Calculated properties

crystal  space group  functional  result
WCuRbS$_{4}$  P2$_{1}$/m  r²SCAN+rVV10  nearest-neighbour bond length d(W–S) 2.19 angstrom; nearest-neighbour bond length d(Cu–S) 2.27 angstrom; nearest-neighbour bond length d(Rb–S) 3.40 angstrom
Ga$_{2}$CuLa  Cmcm  DFT (r2SCAN)  nearest-neighbour Ga–Ga distance 2.55 angstrom; nearest-neighbour bond length d(Cu–Ga) 2.72 angstrom; nearest-neighbour bond length d(La–Ga) 3.07 angstrom
VCr$_{3}$Te$_{8}$  P$\bar{1}$  r²SCAN+rVV10  nearest-neighbour bond length d(V–Te) 2.62 angstrom; nearest-neighbour bond length d(Cr–Te) 2.68 angstrom
In$_{2}$S$_{3}$  P6$_{1}$  r²SCAN+rVV10  nearest-neighbour bond length d(In–S) 2.45 angstrom